Computed values

| crystal | functional | remark | activation energy from the adsorbed reactant [eV] |
|---|---|---|---|
| the reaction MoCl2* → MoCl* + Cl* on Mo/Si-terminated tetragonal MoSi2(110) | r2SCAN+rVV10//rev-vdW-DF2 | the same calculation in rev-vdW-DF2 missed its lab check | 1.15 |